DFT results

α-aluminum(III) oxide, W interstitial defect, charge +2, spin 1, about S6 symmetry, nucleus: O with 4 Al at 1.86 to 2.00 Å, 3.3 Å from the atom with the most spin, mean of 6 alike by r2SCAN on HSE06 geometries (remark: in a test radical the isotropic part was over 25% off the all-electron value) → ¹⁷O isotropic hyperfine coupling constant 0.36 MHz, anisotropic ¹⁷O hyperfine coupling constant b (A∥ = a + 2b) -0.23 MHz
monoclinic hafnium(IV) oxide [P21/c], substitutional Sn impurity at the Hf site neighboring a substitutional Ba impurity at the Hf site, charge -1, spin 1/2, about C1 symmetry, nucleus: O with 1 Sn at 1.99 Å, 1 O at 2.04 Å, 2 Hf at 2.08 to 2.85 Å and 1 Ba at 2.48 Å, 2.04 Å from the atom with the most spin by DD-PBE0 on HSE06 geometries → ¹⁷O isotropic hyperfine coupling constant -68.7 MHz, anisotropic ¹⁷O hyperfine coupling constant b (A∥ = a + 2b) -71.4 MHz, ¹⁷O nuclear quadrupole coupling e²Qq/h 5.89 MHz, local spin population from Voronoi analysis 0.423 electrons
zircon (ZrSiO4), H interstitial defect neighboring a substitutional P impurity at the Si site, charge -1, spin 1/2, about C1 symmetry, nucleus: O with 1 Si at 1.61 Å and 2 Zr at 2.19 to 2.23 Å, 2.23 Å from the atom with the most spin by r2SCAN on HSE06 geometries (remark: this charge is never the stable one; in a test radical the isotropic part was over 25% off the all-electron value) → ¹⁷O isotropic hyperfine coupling constant 2.28 MHz, anisotropic ¹⁷O hyperfine coupling constant b (A∥ = a + 2b) -0.85 MHz
magnesium monoxide (MgO), substitutional Cr impurity at the Mg site, charge +2, spin 1, about C2h symmetry, nucleus: O with 1 Cr at 1.98 Å and 5 Mg at 2.12 to 2.27 Å, 1.98 Å from the atom with the most spin, mean of 2 alike by r2SCAN on HSE06 geometries (remark: in a test radical the isotropic part was over 25% off the all-electron value) → ¹⁷O isotropic hyperfine coupling constant -2.48 MHz, anisotropic ¹⁷O hyperfine coupling constant b (A∥ = a + 2b) 2.09 MHz